DFT results

With r²SCAN, we obtain for V3(PO4)2 (space group P4_332, No. 212) a shear modulus of 93 GPa and a Young's modulus of 229 GPa.
With r2SCAN+rVV10, we obtain for a (001)-oriented Ag12TcAs3Se16 surface (space group Cm, No. 8) a surface energy of 0.3 J/m2.
Calculations on Ti12Co14Al33 (space group R-3m) with r²SCAN (remark: the magnetic order is undecided) yield a net magnetic moment of 0.1 μB/atom.
Calculations on InAlP2 (space group Pmc2_1, No. 26) with HSE06 with spin-orbit coupling where it matters, averaged at 300 K, over all directions yield a mean hole mass in HSE06 of 0.60 mₑ.
With r2SCAN+rVV10, we obtain for Ca3CdS4 (space group Pm-3m, No. 221) a shear modulus of 42 GPa and a Young's modulus of 105 GPa.
Calculations on Ag2MgSiO4 (space group Pc, No. 7) with HSE06 yield a calculated least direct gap of 2.64 eV.
With r2SCAN+U, we obtain for FeB7As8O32 (space group I-4, No. 82) a bulk modulus of 52 GPa.
With r²SCAN, we obtain for BiVO4 (space group P3_212, No. 153) a calculated least direct gap of 2.62 eV.
Calculations on TiCuBi (space group P4/nmm) with r²SCAN (remark: the magnetic order is undecided) yield a net magnetic moment of 0.0 μB/atom.
With r²SCAN, we obtain for Yb2C (space group P-3m1, No. 164) (remark: the magnetic order is undecided) a largest atomic moment of 0.38 μB, a magnetisation of 0.00 T, a size of the spin polarisation at Fermi level of 0.00 % and a lead of parallel spins over the best other order of -1 meV per magnetic atom.
With r²SCAN, we obtain for KSb(PO4)2 (space group R-3) a mean surface energy of the equilibrium shape of 0.50 J/m², a share of the equilibrium shape on its main form of face of 58 %, a flatness of the equilibrium shape of 2.77, an elongation of the equilibrium shape of 1, a sphericity of the equilibrium shape of 0.74 and a formation energy of a 5 nm particle of -2.103 eV per atom.
Calculations on Y2Os3BeSi4 (space group P-4m2, No. 115) with r²SCAN yield a net magnetic moment of 0.0 μB/atom.
Calculations on K3AgMg4(AsO4)2(PO4)2·4H2O (space group P1, No. 1) with r²SCAN yield a hole self-trapping energy of 1.37 eV and a depth of the self-trapped hole's level of 2.85 eV.
Calculations on CaCo7Si3 (space group I4/mmm, No. 139) with r²SCAN yield a flatness of the equilibrium shape of 1.33, a share of the equilibrium shape on its main form of face of 22 %, a mean surface energy of the equilibrium shape of 1.88 J/m², a formation energy of a 5 nm particle of -0.108 eV per atom and a sphericity of the equilibrium shape of 0.94.
Calculations on RbPSeS2 (space group Immm, No. 71) with r2SCAN+rVV10 yield a formation energy of -0.8 eV/atom.
Calculations on a (011)-oriented VSbO4 surface (space group C2/c, No. 15) with r²SCAN yield an ionization energy of 6.3 eV.
Calculations on ZnGaAlTiN4 (space group Pc, No. 7) with r²SCAN yield a density of 4.83 g/cm³, an energy above competing phases of 25 meV/atom and a cohesive energy of 5.05 eV/atom.
With r²SCAN, we obtain for WIr8Tl (space group I4/mmm, No. 139) a density of 19.69 g/cm³, an energy above competing phases of 115 meV/atom, a cohesive energy of 6.74 eV/atom and a states at Fermi level of 0.66 per eV per atom.
With r2SCAN+rVV10, we obtain for the (40-1) surface of Pt2Cu (space group C2/m) a work function of 5.3 eV.
Calculations on a (100)-oriented Ba3SrGe2 surface (space group P2_1/m, No. 11) with r²SCAN (remark: on (100), N next to Ba and Sr, H to Ba, Ge and Sr) yield a barrier to splitting adsorbed NH3 in r2SCAN of 0.57 eV and a transition-state energy for splitting NH3 in r2SCAN of -0.01 eV.
With PBEsol, we obtain for Ti7S8 (space group Amm2, No. 38) a density of 4.43 g/cm³, an energy above competing phases of 84 meV/atom and a states at Fermi level of 0.27 per eV per atom.
With r2SCAN+D4, we obtain for stibnite-type BiSbSe3 a shear modulus of 14 GPa and a Young's modulus of 36 GPa.
With r²SCAN, we obtain for CaNbO3 (space group Pnma, No. 62) a shear modulus of 83 GPa and a Young's modulus of 215 GPa.
Calculations on V2Sb2O7 (space group P2_1/c, No. 14) with r2SCAN+U yield a volume of 16 Å³/atom.
Calculations on palmierite-type Ba3Nb2O8 (space group R-3m) with PBEsol yield a shear modulus of 25 GPa and a Young's modulus of 68 GPa.
Calculations on Y2Pd8Si3As2 (space group Cmce, No. 64) with r²SCAN yield a density of 8.22 g/cm³, an energy above competing phases of 51 meV/atom, a cohesive energy of 4.95 eV/atom and a states at Fermi level of 0.33 per eV per atom.
Calculations on Be3SiPS2Cl3 (space group Fmm2, No. 42) with r2SCAN+rVV10 yield a density of 2.34 g/cm³, an energy above competing phases of 38 meV/atom and a cohesive energy of 4.20 eV/atom.
With r²SCAN, we obtain for a hydrogen interstitial (H_i) in VMoC2 (space group P6_3/mmc, No. 194) a binding energy of one added H atom of -1.49 eV, a volume that one added H atom takes up of 3.0 Å³ and a change of the cell's net moment with one H atom added of 0.00 μB.
Calculations on MnAl (space group P-1) with r²SCAN yield a shear modulus of 77 GPa and a Young's modulus of 182 GPa.
Calculations on ReTeS (space group F-43m, No. 216) with r²SCAN yield a net magnetic moment of 0.0 μB/atom.
Calculations on Zr15Ag2Hg2Sb (space group P42/m) with r2SCAN+rVV10 yield a formation energy of -0.2 eV/atom.
With r²SCAN, we obtain for a (110)-oriented ZrWMn surface (space group Imma, No. 74) a surface energy of 2.6 J/m2.